When a B_Be center in wurtzite BeO (net magnetization 1 μB (q = -2), 0 μB (q = -3), metastable geometry for q = -2) is calculated with HSE06 (remark: one charge is never the lowest (negative U)), the ΔQ (-2/-3) is 4.16 amu^½ Å and the largest atomic displacement between the -2 and -3 charge states is 0.73 Å.
When a Si_i center in ZrC (Fm-3m) is calculated with RPBE on r2SCAN geometries (remark: not checked against measurements), the E_sol(Si) vs. bulk Si is 4.78 eV.
When an isolated Ag atom adsorbed on the bare (101) facet of anatase TiO2 is calculated with GGA-PBEsol (remark: the same calculation in r2SCAN+rVV10 missed its lab check on barriers), the lowest hopping diffusion barrier is 0.639 eV.
When a free-standing (-111) film of 6 cation layers cut from monoclinic (P21/c) HfO2 (2×1 cell, bare, doped with 2 La for Hf and 1 O vacancy per 87 Å² cell, dopants in the second cation layer) is calculated with one-shot HSE06 on r2SCAN+rVV10 orbitals and geometries (remark: not checked against measurements), the reaction energy for La doping that consumes hexagonal La2O3 and yields monoclinic HfO2 is 1.003 eV per La.
When the gas-phase ligand exchange W(CH3)Cl4 + Al(CH3)3 → W(CH3)2Cl3 + Al(CH3)2Cl is calculated with collision theory for hard spheres 5 Å across (remark: not checked against measurements; no saddle was found, and the real rate may be far lower), the upper limit to log₁₀ k at 100 °C (high-pressure limit, k in cm³ molecule⁻¹ s⁻¹) is -9.5, the upper limit to log₁₀ k at 200 °C (high-pressure limit, k in cm³ molecule⁻¹ s⁻¹) is -9.5, the upper limit to log₁₀ k at 300 °C (high-pressure limit, k in cm³ molecule⁻¹ s⁻¹) is -9.5 and the upper limit to log₁₀ k at 400 °C (high-pressure limit, k in cm³ molecule⁻¹ s⁻¹) is -9.4.
We ran r2SCAN+rVV10 on the etch step (*N)2(*NH)SiF + HF(g) + H2O(g) → (*N)2SiF2···*NH2 + H2O(g) (HF adding across the Si-N back bond (to *NH), with H2O as the proton's relay; biaxially strained by -2%) on β-Si3N4(0001) surface with 6.0 NH2 groups and 6.0 NH groups per nm² (computational cell spanning 1.44 nm² in the surface plane) (remark: not checked against measurements; other bonds change too) and found that its E_rxn (non-interacting products minus non-interacting reactants) is 0.15 eV, its reaction energy from separated reactants to adsorbed products is -0.34 eV and its desorption energy of the gas-phase product is 0.49 eV.
When the reaction Si2Cl6 → SiCl3* + SiCl3* (dissociative adsorption; SiCl3 = trichlorosilyl) on bare AlN(10-10) (0.93 nm² cell) is calculated with ωB97M-V//r2SCAN+rVV10 (remark: not checked against measurements), the energy change on going from the separated reactants to the product is -3.65 eV.
When the reaction Si-O + H2S → Si-SH + H-O of one molecule with one Si-O bond in porous organosilicate glass (SiCOH) with a CH3:Si ratio of 2:3 (Si27C18O45H54 model) (for one representative 1.62 Å Si–O bond, attacked Si coordinated by 3 O and 1 C, leaving O by 2 Si, Si–O–Si angle 141°) is calculated with transition-state theory on r2SCAN+rVV10 (remark: not checked against measurements; the glass is a bond-switching model; rough, as the saddle's unstable mode wasn't resolved; no tunnelling or back reaction), the log10 of the attempt frequency in s⁻¹ at 900 °C, including the zero-point energy factor is 9.8.
When the reaction CoCp(CO)2* → Co(cyclo[CCHCHCHCH])(CO)2* + H* on Co/Si-terminated CoSi(100) precovered with 1.9 (Cp) per nm² (1.56 nm² of surface per periodic cell) is calculated with harmonic transition-state theory on optB88-vdW//rev-vdW-DF2 (remark: the same calculation in rev-vdW-DF2 missed its lab check on clean surfaces' barriers; may be too fast, as any rise to the separated fragments isn't counted), the log₁₀ of the reaction probability per gas-surface collision at 300 °C, without blocking by the layer is 0.0.
We ran r2SCAN ΔSCF on an O atom (neighbours Ga at 1.84 Å (which has 4 O), Zn at 1.93 Å (4 O), Zn at 1.96 Å (4 O)) in amorphous In-Ga-Zn-O (In:Ga:Zn = 1:2:1) (pristine, quenched model 8) (remark: not checked against measurements; a learned potential made the glass) and found that its ΔBE(O 1s) relative to the O mean in the defect-free film is 0.05 eV.
When a N_O center in ZrSiO4 (I41/amd) (spin state with total moment 0 μB for defect charge +1 and 1 μB for defect charge 0) is calculated with HISS + one-dimensional multiphonon theory with HSE06 coupling (remark: one charge is never the lowest (negative U); the same atoms are lower as another defect; a lower electronic state was found; the carrier changes its orbital on the way; one vibration describes it poorly; other routes probably dominate; such values missed their lab check badly, and real capture can be far faster), the hole capture cross section by direct multiphonon emission at room temperature for the defect in charge state 0 is 8.4e-18 cm².
When an O atom (bonded to 4 Zn at 1.92 to 2.03 Å) (the lower in coupling of 2 such) in amorphous In-Zn oxide (In:Zn = 1:5) (defect-free, quenched sample 3) is calculated with HSE06 on r2SCAN geometries (remark: such values missed their lab check; a learned potential made the glass; the sign means little, as η is near 1), the ¹⁷O QCC (C_Q) is -1.67 MHz.
We ran DD-RSH-CAM on a vanadium substitutional on Al in YAl3N4 (Cm) (alloy with ordered site occupancy, 2a crystallographic site with 4 adjacent nitrogen atoms, 1.95 Å away on average) (remark: this method missed its lab check on levels) and found that its PL band width W(300 K) for electron capture by the +1 state is 0.69 eV.
We ran LAK on r2SCAN geometries on an In atom (bonded to 6 O; 3.89 Å from the defect) at an O vacancy (charge 0; the missing O was bonded to 1 In and 2 Ga; nearest metals Ga at 1.5 Å, Ga at 1.7 Å, In at 2.2 Å, Ga at 3.5 Å and Ga at 3.6 Å) in amorphous In-Ga oxide (In:Ga = 1:5) (remark: such values missed their lab check, which had only other elements; a learned potential made the glass) and found that its ¹¹⁵In quadrupolar coupling constant C_Q is 251 MHz.
When the etch step (*Ge)SiI3 + H(g) → *Ge• + SiHI3(g) (H• breaking the last Si-Ge back bond, from the Si side) on Ge(111), with one H on each top Ge atom (1.25 nm² cell) is calculated with RPBE//r2SCAN+rVV10 (remark: r2SCAN+rVV10 missed its lab check on barriers; a lower path may exist; any barrier to the etchant's arrival is left out; for an etchant aimed at that atom, though a free one may go elsewhere; semilocal DFT tends to lower or remove radicals' barriers), the TS energy relative to isolated reactants is -0.85 eV, the Ea,rev (from adsorbed products) is 0.88 eV and the overall barrier height (greatest energy of any state above any preceding one, desorption steps included) is 0.08 eV.
When the reaction In-O + H2 → In-H + H-O of one molecule with one In-O bond in amorphous InGaZnO4 network (one typical site: 2.19 Å bond, attacked In with 6 O neighbors, leaving O with 4 In neighbors, angles to the bond 108°, 112° and 139°) is calculated with r2SCAN on r2SCAN+rVV10 geometries (remark: not checked against measurements; a learned potential made the glass; the search is unsure in glasses with a metal), the energy of the pre-reaction complex relative to the gas-phase molecule and the bare glass is 0.80 eV.
When an O atom (bonded to H and C, and to Pt of the surface) of intact adsorbed EtOH on bare Pt(111) (coverage 0.94 per nm²) is calculated with PBEsol ΔSCF on r2SCAN+rVV10 geometries, the O 1s BE (vs. EF, one-point calibration to experiment) is 532.25 eV.
When one Sb adatom on Si(111):Cl (one Cl on each surface Si) is calculated with HSE06+D3(BJ)//r2SCAN+rVV10 (remark: not checked against measurements; the adatom is metastable, as it's lower once it enters or rearranges the surface), the E_ads (vs. isolated atom, negative = bound) is -0.214 eV.
When a Zn atom (with a share of the trapped electrons; neighbours O at 1.97, 2.03 and 2.09 Å; nearest metal Ga at 2.43 Å; 1.87 Å from the defect) at an O vacancy with one H 2.8 Å away (charge -1; as H on metal; the missing O was bonded to 2 Ga and 1 Zn; the metals nearest to the vacant site are Ga at 1.5 Å, Zn at 1.9 Å, Ga at 2.1 Å, Zn at 3.3 Å and Ga at 3.4 Å) in a-GaZnO (Ga:Zn = 1:1) is calculated with HSE06 on r2SCAN geometries (remark: such values missed their lab check; a learned potential made the glass; metals trap two of the electrons), the ⁶⁷Zn NQCC (C_Q) is -22.8 MHz and the EFG tensor asymmetry is 0.80.
When a S_O center in MgO (Fm-3m) (charge +1, spin 1/2, about D2h symmetry, nucleus: S with 6 Mg at 2.31 to 2.33 Å, part of the defect and with the most spin) is calculated with r2SCAN on HSE06 geometries (remark: the isotropic part lacks core polarization), the isotropic ³³S hyperfine constant is 24.1 MHz and the anisotropic ³³S hyperfine parameter b (A∥ = a + 2b) is 44.3 MHz.
We ran harmonic transition-state theory on RPBE//rev-vdW-DF2 on the decomposition of surface-bound CH3CH(CH3)OH to surface-bound CH3C(CH3)OH and H on Ir(111) with 2.9 coadsorbed PF3 per nm² (1.03 nm² of surface per periodic cell) (remark: any barrier to entering the layer is left out; may be too fast, as any rise to the separated fragments isn't counted) and found that its log₁₀ of the reaction probability per gas-surface collision at 300 °C, without blocking by the layer is -11.2.
We ran r2SCAN+rVV10 on Ca/Zr co-substituted GaN in the layered hexagonal phase, kept flat, with cation-site fractions of 8.33% and 8.33%, respectively (εxx = εyy = 0% referred to the wurtzite phase's (0001) plane, one SQS realization, Ga40Ca4Zr4N48) (remark: not checked against measurements) and found that its energy relative to the wurtzite film is 435.0 meV per formula unit.
We ran transition-state theory with Eckart tunneling on r2SCAN-D4//ωB97X-D3(BJ) on the gas-phase reaction SiBr4 + CH3CH(CH3)OH → SiBr3OCH(CH3)2 + HBr (remark: the same calculation in ωB97M-V missed its lab check on rates; part of the path wasn't followed, so the barrier may be higher) and found that its log10 of the high-pressure-limit rate constant (cm³ molecule⁻¹ s⁻¹) at 100 °C is -21.5, its log10 of the high-pressure-limit rate constant (cm³ molecule⁻¹ s⁻¹) at 200 °C is -20.2, its log10 of the high-pressure-limit rate constant (cm³ molecule⁻¹ s⁻¹) at 300 °C is -19.4 and its log10 of the high-pressure-limit rate constant (cm³ molecule⁻¹ s⁻¹) at 400 °C is -18.8.
When the W_Hf-O_i associate in monoclinic HfO2 (P21/c) (charge +1, spin 1/2, about C1 symmetry, nucleus: Hf with 8 O at 2.02 to 2.48 Å, 2.17 Å from the atom with the most spin) is calculated with DD-PBE0 on HSE06 geometries (remark: this charge is never the stable one; the isotropic part lacks core polarization), the A_iso(¹⁷⁷Hf) is -20.2 MHz and the ¹⁷⁷Hf anisotropic hyperfine parameter b (A∥ = a + 2b) is -0.67 MHz.